First-principles data

## Cu3Au(111) on ZrO2(001) (tetragonal zirconia structure)
r2SCAN+rVV10 with HSE06 band edges results
φ_Bn: 1.29 eV

## orthorhombic Sr2Ta2O7(010) with a bcc Ta(110) overlayer
r2SCAN+rVV10 results
shortest interatomic distance across the interface: 2.13 Å
interfacial dipole shift: 2.05 eV

## In0.5625Ga0.4375Sb/In0.8125Al0.1875As on AlSb(001)
HSE06+SOC results
CBM of In0.8125Al0.1875As relative to In0.5625Ga0.4375Sb: -0.517 eV
VBM of In0.5625Ga0.4375Sb relative to In0.8125Al0.1875As: 0.719 eV
theoretical band gap E_g of In0.5625Ga0.4375Sb: 0.241 eV
theoretical band gap E_g of In0.8125Al0.1875As: 0.443 eV

## 1L-antimonene/VS2 interface
r2SCAN+rVV10 results
energy per unit area to separate the interface into unrelaxed slabs: 0.308 J m-2
vertical separation d_z at the interface: 3.23 Å
contact work function: 5.67 eV
vacuum level shift on adding the 2D layer: -0.808 eV

## monolayer PtSe2 on Cu(111)
r2SCAN+rVV10 results
energy per unit area to separate the interface into unrelaxed slabs: 1.21 J m-2
vertical separation d_z at the interface: 2.31 Å
contact work function: 5.07 eV
vacuum level shift on adding the 2D layer: -0.211 eV

## GaP
HSE06 with spin-orbit coupling where it matters, at 300 K results
HSE06 electron DOS mass: 1.40 m₀

## rhombohedral RbDyO2(0001) on top of cubic Si(111), coincidence cell 2
r2SCAN+rVV10 with HSE06 band edges results
remark: 4f levels left out
VBM of RbDyO2 relative to Si: -0.155 eV
CBM of RbDyO2 relative to Si: 3.77 eV

## NaTaO3/Sr0.5Ca0.5Sn0.25Ti0.75O3 interface, strained to K0.5Ag0.5TaO3 (001)
a dielectric-dependent hybrid+SOC results
VBM of NaTaO3 relative to Sr0.5Ca0.5Sn0.25Ti0.75O3: -0.0828 eV
theoretical band gap E_g of NaTaO3: 4.17 eV
theoretical band gap E_g of Sr0.5Ca0.5Sn0.25Ti0.75O3: 3.94 eV